First-principles data

| compound | case | functional | remark | quadrupole coupling eQVzz/h of ⁹¹Zr [MHz] | field-gradient asymmetry η |
|---|---|---|---|---|---|
| monoclinic ZrO₂ | pair made of Nb replacing Zr and Y replacing Zr, charge -1, spin 1/2, about C1 symmetry, nucleus: Zr with 7 O at 2.05 to 2.28 Å, 3.42 Å from the atom with the most spin | HSE06 hybrid DFT | not checked against measurements | -23.4 | 0.08 |